First-principles data

formula; system; functional; remark; migration barrier into a neighboring Pd vacancy [eV]
W_Pd substitutional defect in amorphous Pd78Cu6Si16; site-averaged; r2SCAN; "not checked against measurements; a learned potential made the glass; sites were chosen for an easy hop of the host's atom"; 0.55
Ir_Pd substitutional defect in amorphous Pd80Si20; site-averaged; r2SCAN; "not checked against measurements; a learned potential made the glass; other atoms move most in some hops; some hops don't start from their lowest state; sites were chosen for an easy hop of the host's atom"; 0.32
Cu_Pd substitutional defect in amorphous Pd80Si20; site-averaged; RPBE on r²SCAN geometries; "not checked against measurements; a learned potential made the glass; sites were chosen for an easy hop of the host's atom"; 0.28